Simulation summary

compound & space group & functional & V/N [A^3/atom] \\
\hline
Sc₅GeSe₂S₃ & No. 12 & HSE06 & 20.6 \\
VPd & P4/nmm & BEEF-vdW & 14.6 \\
YPd2ZnGa2 & P-3m1 & PET-OMat-S (machine-learned potential) & 17.9 \\
Sr₂CaBN₃ & No. 123 & HSE06 & 16.6 \\